Calculated properties

- Pt at the Σ5 (210)[001] symmetric tilt grain boundary in fcc Cu, one solute atom per 0.86 nm²: r2SCAN (remark: this method missed its lab check) segregation energy from a substitutional site in bulk Cu (negative if bound) (most stable site) -0.35 eV